DFT results

r2SCAN+U+rVV10 predicts that CrSO4·5H2O [P-1] has a ⟨q_Bader⟩(Cr) of 1.57 e, a ⟨q_Bader⟩(H) of 0.65 e, a ⟨q_Bader⟩(S) of 4.06 e and a ⟨q_Bader⟩(O) of -1.34 e. r2SCAN+rVV10 predicts that LaAgTe2 [P2/m] has a ⟨q_Bader⟩(Ag) of 0.12 e, a ⟨q_Bader⟩(La) of 1.71 e and a ⟨q_Bader⟩(Te) of -0.92 e. r2SCAN gives Sr2Pd2Si [Fdd2] a ⟨q_Bader⟩(Sr) of 1.32 e, a ⟨q_Bader⟩(Pd) of -1.10 e and a ⟨q_Bader⟩(Si) of -0.45 e. r2SCAN predicts that Rb3Tl3ZnF8 [R-3m] has a ⟨q_Bader⟩(Rb) of 0.89 e, a ⟨q_Bader⟩(Tl) of 0.83 e, a ⟨q_Bader⟩(Zn) of 1.49 e and a ⟨q_Bader⟩(F) of -0.83 e. r2SCAN predicts that Mg2MnGa3 [Cmcm] has a ⟨q_Bader⟩(Mg) of 1.55 e, a ⟨q_Bader⟩(Mn) of -0.11 e and a ⟨q_Bader⟩(Ga) of -0.99 e. r2SCAN predicts that Ba8Bi4O17 [I4mm] has a ⟨q_Bader⟩(Ba) of 1.58 e, a ⟨q_Bader⟩(Bi) of 2.35 e and a ⟨q_Bader⟩(O) of -1.29 e. r2SCAN gives Nb2Ru3In [P4/mmm] a ⟨q_Bader⟩(Nb) of 1.24 e, a ⟨q_Bader⟩(Ru) of -0.98 e and a ⟨q_Bader⟩(In) of 0.46 e. r2SCAN gives DyPdPb [P-62m] a ⟨q_Bader⟩(Dy) of 1.58 e, a ⟨q_Bader⟩(Pd) of -1.14 e and a ⟨q_Bader⟩(Pb) of -0.44 e. r2SCAN predicts that V3CrFe2 [P4/mmm] has a ⟨q_Bader⟩(V) of 0.67 e, a ⟨q_Bader⟩(Cr) of -0.39 e and a ⟨q_Bader⟩(Fe) of -0.82 e. r2SCAN predicts that Hf2V4Zn3C3 [C2/c] has a ⟨q_Bader⟩(Hf) of 1.66 e, a ⟨q_Bader⟩(V) of 1.15 e, a ⟨q_Bader⟩(Zn) of -0.73 e and a ⟨q_Bader⟩(C) of -1.92 e. r2SCAN predicts that Ti5Pd6Zn [Immm] has a ⟨q_Bader⟩(Ti) of 1.30 e, a ⟨q_Bader⟩(Pd) of -1.12 e and a ⟨q_Bader⟩(Zn) of 0.19 e. r2SCAN gives Ca7Ga3N2 [Cmmm] a ⟨q_Bader⟩(Ca) of 1.33 e, a ⟨q_Bader⟩(Ga) of -1.72 e and a ⟨q_Bader⟩(N) of -2.07 e.